Calculations on C2H5 adsorbed on Rh(111) already carrying 5.0 I adatoms per square nanometre (supercell area of 1.01 nm²) with optB88-vdW//rev-vdW-DF2 (remark: the same calculation in rev-vdW-DF2 missed its lab check on clean surfaces) yield a ΔE_f [CH4(g)/H2(g) reference] of 1.46 eV and a shift in adsorption energy vs. the clean surface (positive if weaker) of 0.55 eV.
With DD-PBE0, we obtain for O interstitial defect in a low-density amorphous InGaZnO4 network (5.53 g cm⁻³) (at a site where it rests at charge 0 as a peroxide ion, with O bonded to Zn at 1.89 Å, In at 2.10 Å, and O bonded to Ga at 1.88 Å, Zn at 2.13 Å, Fermi level at the conduction band minimum, against ½O2) (remark: a learned potential made the glass; not checked against measurements, and a related check on crystals missed; one site in one model) an energy required to form the defect in charge state -2 of -2.01 eV.
With DD-PBE0, we obtain for a water molecule added to amorphous indium–zinc oxide (In:Zn = 2:1), either intact or as two hydroxyl groups (averaged over sites on void surfaces, E_F at the CBM, vs H₂O(g)) (remark: a learned potential made the glass; not checked against measurements, and a related check on crystals missed; without dispersion) an energy of formation, q = 0, as two hydroxyl groups of -1.16 eV and a ΔH_f, charge 0, as an intact molecule of -0.53 eV.
Calculations on Ge on Si's site near the interface of HfO2/SiO2 on Si(001) (1.2 Å into the amorphous SiO2 from interface 2, the first interface of SiO2 with HfO2, at a site bonded to 4 O, Fermi level at the VBM of Si, against Ge and Si) with HISS (remark: one site in one model; not checked against measurements) yield a formation energy of the 0 charge state of 3.88 eV.
With r2SCAN, we obtain for Al_Si near the Si3N4/Al0.25Ga0.75N polar-face interfaces (0.8 Å into the amorphous Si3N4 from interface 2, the N face, (000-1), of Al0.25Ga0.75N against Si3N4, at a site bonded to 4 N, Fermi level at the VBM of Al0.25Ga0.75N, against fcc Al and Si) (remark: one site in one model; not checked against measurements) a formation energy of the -1 charge state of 1.85 eV.
Calculations on V_Si near the interface of HfO2-capped SiO2 on Si0.75Ge0.25(001) strained to Si (7.3 Å into the Si0.75Ge0.25 from interface 4, the lower (001) face of Si0.75Ge0.25 against SiO2, at a site bonded to 1 Ge + 3 Si, Fermi level at the VBM of Si0.75Ge0.25, against Si) with HSE06 (remark: one site in one model; a nearby site is lower; a lower state of another sort isn't counted; includes a wider rearrangement of the stack; not checked against measurements) yield a formation energy of the 0 charge state of 3.65 eV.
Calculations on Mo(NH3)P(PF3)4 adsorbed on Mo/N-terminated β-Mo2N(001) with optB88-vdW//rev-vdW-DF2 (remark: the same calculation in rev-vdW-DF2 missed its lab check) yield a formation energy E_f with respect to solid molybdenum and gaseous HF, PH3, NH3 and H2 of -12.84 eV.
Calculations on adsorbed CHNH2 on Al-terminated Ni2Al3(10-11) with optB88-vdW//rev-vdW-DF2 (remark: the same calculation in rev-vdW-DF2 missed its lab check) yield a formation energy taking CH4(g), NH3(g) and H2(g) as reference states of 0.42 eV.
With optB88-vdW//rev-vdW-DF2, we obtain for CH3CHCH2N(CH3)CH3 on the (101) face of Al/Cu-terminated θ-CuAl2 (remark: the same calculation in rev-vdW-DF2 missed its lab check) a formation energy taking CH4(g), NH3(g) and H2(g) as reference states of 3.23 eV.
With HSE06, we obtain for Ga on Al's site near the interface of amorphous Al2O3 on amorphous InGa3Zn2O8 (0.8 Å into the amorphous Al2O3 from interface 1, at a site bonded to 6 O, Fermi level at the VBM of amorphous InGa3Zn2O8, against α-Ga and fcc Al) (remark: one site in one model; a hybrid's energy for a metal is a doubtful reference; not checked against measurements) a formation energy of the 0 charge state of 2.98 eV.
With rev-vdW-DF2, we obtain for SiH3SiH2 adsorbed on Si-terminated NbSi2(10-12) precovered with 7.8 CH3O per nm² (1.53 nm² cell) (remark: this method missed its lab check on clean surfaces; the surface itself rearranges; an adsorbed state may be short-lived) a ΔE_f [SiH4(g)/H2(g) reference] of 0.67 eV.
Calculations on C_i near the SiO2/4H-SiC(1-100) interface (1.0 Å into the amorphous SiO2 from interface 2, bonded to 1 C + 3 Si at charge +2, bonded to 1 C + 2 Si at charge -2, Fermi level at the VBM of 4H-SiC, against graphite) with HISS (remark: one site in one model; its depth differs with its charge; not checked against measurements) yield a formation energy of the +2 charge state of 0.26 eV.
With r²SCAN+rVV10//rev-vdW-DF2, we obtain for cyclo-[CH(SiI)CHCHCHCH] on Si-terminated Mo5Si3(110) (remark: the same calculation in rev-vdW-DF2 missed its lab check; a bond is so stretched that an adsorbate may be little more than its pieces) a formation energy relative to HI(g), SiH4(g), CH4(g) and H2(g) of 3.77 eV.
Calculations on V_Si near the Al2O3/4H-SiC(0001) interface (1.4 Å into the 4H-SiC from interface 2, the C face, (000-1), of 4H-SiC against Al2O3, at a site bonded to 4 C, Fermi level at the VBM of 4H-SiC, against Si) with r2SCAN (remark: one site in one model; the defect moves or rebonds away from this site; includes a wider rearrangement of the stack; not converged with the cell's size; not checked against measurements) yield a formation energy of the +2 charge state of -0.96 eV.
Calculations on Ge on Si's site near the interface of SiO2 on Si0.75Ge0.25(001) strained to Si (5.5 Å into the amorphous SiO2 from interface 2, at a site bonded to 4 O, Fermi level at the VBM of Si0.75Ge0.25, against Ge and Si) with HISS (remark: one site in one model; not checked against measurements) yield a formation energy of the 0 charge state of 3.92 eV.
With HSE06, we obtain for V_N near the SiO2/GaN(1-100) interface (1.7 Å into the GaN from interface 1, at a site bonded to 4 Ga, Fermi level at the VBM of GaN, against N2 molecules) (remark: one site in one model; the defect moves or rebonds away from this site; its rebonding leaves an atom further out short of a bond; not checked against measurements) a formation energy of the +2 charge state of -0.59 eV.
With RPBE//rev-vdW-DF2, we obtain for Ru(CH3NC(CH3)NCH2)(Me-amd) adsorbed on Al/Ru-terminated RuAl(110) (Me-amd: N,N'-dimethylacetamidinate) (remark: the same calculation in rev-vdW-DF2 missed its lab check) a reaction energy to form it from solid ruthenium and gaseous CH4, NH3 and H2 of 11.32 eV.
Calculations on Cl at an interstitial site in amorphous In-Ga oxide (In:Ga = 2:1 at. ratio) (relative to ½Cl2 with E_F at the conduction band minimum, for a site whose q = -1 configuration is chloride, Cl bridging two In atoms at 2.49 and 2.86 Å) with r2SCAN (remark: a learned potential made the glass; not checked against measurements; one site in one model) yield an energy required to form the defect in charge state -1 of -0.81 eV.
Calculations on V_Al near the Al2O3/Al0.25Ga0.75N(0001) interface (4.1 Å into the Al0.25Ga0.75N from interface 2, the N face, (000-1), of Al0.25Ga0.75N against Al2O3, at a site bonded to 4 N, Fermi level at the VBM of Al0.25Ga0.75N, against fcc Al) with HISS (remark: one site in one model; a hybrid's energy for a metal is a doubtful reference; not checked against measurements) yield a formation energy of the 0 charge state of 9.89 eV, a formation energy of the -1 charge state of 11.80 eV, a formation energy of the -2 charge state of 14.26 eV and a formation energy of the -3 charge state of 17.15 eV.
Calculations on missing oxygen atom in amorphous In-Nb oxide with an In-to-Nb atomic ratio of 5:1 (site average, E_F at the conduction-band edge, referenced to ½O2) with r2SCAN (remark: a learned potential made the glass; not checked against measurements; single trapped electrons weren't searched, and may be lower in hybrids; some of its traps are shallow in r2SCAN, and may ionise in a larger cell; at some sites another trap is over 1 eV lower) yield an energy required to form the defect in charge state 0 of 3.78 eV.
With rev-vdW-DF2, we obtain for Hf(MeCp)(CH3) adsorbed on Si-terminated HfSi(210) (axes b < c < a) (remark: this method missed its lab check) a formation energy E_f with respect to solid hafnium and gaseous CH4 and H2 of 4.33 eV.
Calculations on CCHCHCHCO adsorbed on Ir(100) with r²SCAN+rVV10//rev-vdW-DF2 (remark: the same calculation in rev-vdW-DF2 missed its lab check) yield a formation energy taking CH4(g), H2O(g) and H2(g) as reference states of 5.21 eV.
With RPBE//rev-vdW-DF2, we obtain for SiH3 adsorbate on RhSi(011) in the MnP structure type (axis setting b < a < c), Si-terminated and precovered with 12.6 Si atoms per nm² (supercell area of 1.58 nm²) (remark: the same calculation in rev-vdW-DF2 missed its lab check on clean surfaces; the search may have missed a lower arrangement of the layer) a ΔE_f [SiH4(g)/H2(g) reference] of -0.32 eV.
Calculations on amorphous indium gallium zinc oxide (In:Ga:Zn = 5:1:3 in atomic ratio) with interstitial chlorine (at a site where it relaxes in charge state -1 to a chloride ion with Cl–In bond lengths of 2.75, 2.77 and 2.81 Å, Fermi level at the CBM, relative to ½Cl2) with HSE06 (remark: a learned potential made the glass; not checked against measurements; one site in one model; includes a lasting rearrangement of the glass) yield an energy required to form the defect in charge state -1 of -1.37 eV.
Calculations on Zr(CH3NCH2)(N(CH3)2)2Cp adsorbed on Al-terminated D023-ZrAl3(110) with r²SCAN+rVV10//rev-vdW-DF2 (remark: the same calculation in rev-vdW-DF2 missed its lab check) yield a reaction energy to form it from solid zirconium and gaseous CH4, NH3 and H2 of 8.27 eV.
With RPBE//rev-vdW-DF2, we obtain for adsorbed SiH2I on Si-terminated NiSi2(111) carrying 8.7 pre-adsorbed Cl per nm² (supercell area of 1.15 nm²) (remark: the same calculation in rev-vdW-DF2 missed its lab check on clean surfaces; the surface itself rearranges; an adsorbed state may be short-lived) a formation energy taking SiH4(g), HI(g) and H2(g) as reference states of 1.01 eV and a shift in adsorption energy vs. the clean surface (positive if weaker) of 1.94 eV.
Calculations on Al(CH3) adsorbed on Al-terminated γ-TiAl(110) precovered with 15.3 Al per nm² (supercell area of 1.37 nm²) with optB88-vdW//rev-vdW-DF2 (remark: the same calculation in rev-vdW-DF2 missed its lab check on clean surfaces) yield a formation energy E_f with respect to solid aluminum and gaseous CH4 and H2 of -0.27 eV and a shift in adsorption energy vs. the clean surface (positive if weaker) of 0.08 eV.
Calculations on amorphous indium gallium zinc oxide (In:Ga:Zn = 3:1:2 in atomic ratio) with interstitial fluorine (at a site where it rests at charge -1 as a fluoride ion, with F bonded to In at 2.18 Å, Ga at 2.32 Å, In at 2.34 Å, Zn at 2.50 Å, Fermi level at the conduction band minimum, against ½F2) with DD-PBE0 (remark: a learned potential made the glass; not checked against measurements; one site in one model) yield an energy required to form the defect in charge state -1 of -3.15 eV.
With RPBE//rev-vdW-DF2, we obtain for HCO adsorbed on Ru(0001) precovered with 3.1 Me-amd per nm² (1.59 nm² cell, Me-amd: N,N'-dimethylacetamidinate) (remark: the same calculation in rev-vdW-DF2 missed its lab check on clean surfaces; an adsorbed state may be short-lived) a formation energy taking CH4(g), H2O(g) and H2(g) as reference states of 2.70 eV.
With r²SCAN+rVV10//rev-vdW-DF2, we obtain for MoO(OH)Br2 adsorbed on the (110) facet of tetragonal-phase MoSi2 terminated by molybdenum and silicon (remark: the same calculation in rev-vdW-DF2 missed its lab check) a reaction energy to form it from solid molybdenum and gaseous HBr, H2O and H2 of -4.97 eV.
Calculations on missing oxygen atom in amorphous In-Si oxide with an In-to-Si atomic ratio of 5:1 (O coordination 2 In + 1 Si, mean of 8 sites, Fermi level at E_C, versus ½O2) with HSE06 (remark: a learned potential made the glass; not checked against measurements) yield an energy required to form the defect in charge state +2 of 2.74 eV.
Calculations on an O vacancy near the interface of amorphous La2O3 on amorphous HfO2 (5.2 Å into the amorphous HfO2 from interface 2, at a site bonded to 3 Hf, Fermi level at the VBM of amorphous La2O3, against O2 molecules) with r2SCAN (remark: one site in one model; includes a wider rearrangement of the stack; not checked against measurements) yield a formation energy of the +1 charge state of 3.76 eV.